DFT results

Formula, Space group, Case, Functional, Result
HfZr3N4, C2/m, -, DFT (LDA), D(E) averaged from about 0.4 eV below to about 0.4 eV above EF 0.316 states/eV per atom
half-Heusler IrMnSb, F-43m, "neutral missing Ir atom, 24-atom cell", RPBE, D(E) averaged from about 0.4 eV below to about 0.4 eV above EF 0.472 states/eV per atom; spin polarization P close to the Fermi level 28.61 %; total spin magnetic moment of the cell 25.99 Bohr magnetons; largest atomic spin magnetic moment 3.592 Bohr magnetons
Ga1 In2 Se4, -, freestanding sheet, DFT-PBEsol, D(E) averaged from about 0.4 eV below to about 0.4 eV above EF 0.364 states/eV per atom
Pd1 Pt1 Si2, Pmc21, "Zn on the Pt site, 12.5% Zn", DFT-PBEsol, D(E) averaged from about 0.4 eV below to about 0.4 eV above EF 0.278 states/eV per atom